Computed values

Task: estimate the HSE result for a (001)-oriented surface of CuZrF$_6$ (copper(II) hexafluorozirconate) [C2/m, #12] (8.3 Å thin film) (remark: doubtful).
Answer: surface energy σ 0.16 J m⁻²

Task: estimate the MACE-MPA-0 (machine-learned potential) result for YNiCu(110) [Pmma, #51] (9.4 Å thin film).
Answer: surface energy σ 1.14 J m⁻²

Task: estimate the SevenNet-0 (machine-learned potential) result for TaVO$_5$(100) [P4/n, #85] (10.2 Å thin film) (remark: doubtful: the cell's symmetry or starting geometry may have kept it from a lower structure).
Answer: surface energy σ 0.69 J m⁻²

Task: estimate the r²SCAN result for the (10-10) surface of MgAu2AgAl2 [P-3m1] (3.9 Å film).
Answer: surface energy σ 1.17 J m⁻²

Q: What does r2SCAN+rVV10 give for the (0001) surface of Fe6ZrGe4 [R-3m] (19.7 Å film) (remark: not the ground state)?
A: The surface energy σ is 1.79 J m⁻².

Task: estimate the HISS result for the (100) surface of CaPdAuAg [I-4m2] (6.3 Å film) (remark: doubtful: it includes the strain energy of another functional's geometry).
Answer: surface energy σ 0.80 J m⁻²

Q: What does HISS give for V$_5$Ru$_2$(100) [C2/m, #12] (4.6 Å thin film) (remark: doubtful: it includes the strain energy of another functional's geometry)?
A: The surface energy σ is 3.68 J m⁻².

Task: estimate the GGA-PBEsol result for Ti$_4$MoCo$_3$(110) [P4/mmm, #123] (6.4 Å thin film).
Answer: surface energy σ 2.30 J m⁻²

Task: estimate the vdW-DF-C09 result for Ca$_2$LaTaO$_6$(010) [C2/m, #12] (11.7 Å thin film) (remark: doubtful: it includes the strain energy of another functional's geometry).
Answer: surface energy σ 1.19 J m⁻²

Task: estimate the r²SCAN result for TaCo$_4$Ga$_3$(100) [I4/mmm, #139] (4.1 Å thin film).
Answer: surface energy σ 1.91 J m⁻²

Q: What does HSEsol give for the (010) surface of In3Al2P3Sb2 [Cm] (8.4 Å film) (remark: doubtful: it includes the strain energy of another functional's geometry)?
A: The surface energy σ is 0.64 J m⁻².

Q: What does DFT-LDA give for Ti$_5$Ge(100) [Cmmm, #65] (3.9 Å thin film) (remark: doubtful: it includes the strain energy of another functional's geometry)?
A: The surface energy σ is 1.96 J m⁻².

Task: estimate the MACE-MPA-0 (machine-learned potential) result for the (001) surface of Rh4InSn6 [I-42m] (14.5 Å film).
Answer: surface energy σ 0.87 J m⁻²

Q: What does HSE give for the ScTlGeBr6(11-20) surface [P312] (10.5 Å thick layer)?
A: The surface energy σ is 0.12 J m⁻².

Task: estimate the r2SCAN+D3(BJ) result for Na$_2$LiPSe$_4$(100) [I$\bar{4}$, #82] (14.2 Å thin film) (remark: doubtful: it includes the strain energy of another functional's geometry).
Answer: surface energy σ 0.34 J m⁻²

Task: estimate the MACE-MPA-0 (machine-learned potential) result for the (110) surface of PdCuAl2 [Fm-3m] (12.7 Å film).
Answer: surface energy σ 1.02 J m⁻²

Q: What does HSE give for the (010) surface of RbTlCdSe2 [C2/m] (8.8 Å film) (remark: doubtful: it includes the strain energy of another functional's geometry)?
A: The surface energy σ is 0.25 J m⁻².

Task: estimate the PET-OMat-S (machine-learned potential) result for Sc$_2$RuZn$_4$(100) [P4/nmm, #129] (6.7 Å thin film).
Answer: surface energy σ 1.26 J m⁻²

Q: What does HSE give for SrRh$_2$Zn(11$\bar{2}$0) [R$\bar{3}$m, #166] (10.9 Å thin film) (remark: doubtful: it includes the strain energy of another functional's geometry)?
A: The surface energy σ is 1.16 J m⁻².

Q: What does HSE12 give for the (010) surface of Ba2Se3 [Cmc21] (13.2 Å film) (remark: doubtful: it includes the strain energy of another functional's geometry)?
A: The surface energy σ is 0.30 J m⁻².

Task: estimate the PET-MAD-S 1.6 (machine-learned potential) result for CaMg$_3$Zn(001) [P2$_1$/m, #11] (7.8 Å thin film).
Answer: surface energy σ 0.70 J m⁻²

Q: What does DFT-LDA give for the (010) surface of Sc7Co2Se2 [Imm2] (20.7 Å film) (remark: doubtful: it includes the strain energy of another functional's geometry)?
A: The surface energy σ is 1.92 J m⁻².

Q: What does CHGNet 0.3.0 (machine-learned potential) give for EuFe$_2$P$_2$(101) [I4/mmm, #139] (10.6 Å thin film)?
A: The surface energy σ is 0.84 J m⁻².

Q: What does PET-OMat-S (machine-learned potential) give for a (010)-oriented surface of Pu (plutonium) [Fddd, #70] (4.1 Å thin film)?
A: The surface energy σ is 1.55 J m⁻².

Task: estimate the PET-MAD-S 1.6 (machine-learned potential) result for Rh$_2$Pt$_3$(110) [I4/mmm, #139] (5.8 Å thin film).
Answer: surface energy σ 2.25 J m⁻²

Q: What does r2SCAN+SOC give for ScAlGe(100) [P4/nmm, #129] (3.9 Å thin film)?
A: The surface energy σ is 1.27 J m⁻².

Task: estimate the EAM (force field) result for the (001) surface of Ti6CoCu5 [C2/m] (12.6 Å film).
Answer: surface energy σ 1.57 J m⁻²

Q: What does PBEsol+SOC give for the (100) surface of CeCo2Ge2 [I4/mmm] (4.0 Å film)?
A: The surface energy σ is 1.41 J m⁻².

Q: What does GGA-PBEsol give for L12 titanium trialuminide(111) [Pm$\bar{3}$m, #221] (6.8 Å thin film)?
A: The surface energy σ is 1.24 J m⁻².

Q: What does r²SCAN give for Fe$_2$Rh$_3$Cu(10$\bar{1}$0) [P$\bar{3}$m1, #164] (7.2 Å thin film) (remark: doubtful)?
A: The surface energy σ is 2.36 J m⁻².

Task: estimate the DFT-LDA result for HgBiAs(11$\bar{2}$0) [P3m1, #156] (8.2 Å thin film) (remark: doubtful: it includes the strain energy of another functional's geometry).
Answer: surface energy σ 0.43 J m⁻²

Task: estimate the HISS result for Y$_8$RuCu$_2$(110) [C2/m, #12] (9.6 Å thin film) (remark: doubtful: it includes the strain energy of another functional's geometry).
Answer: surface energy σ 1.15 J m⁻²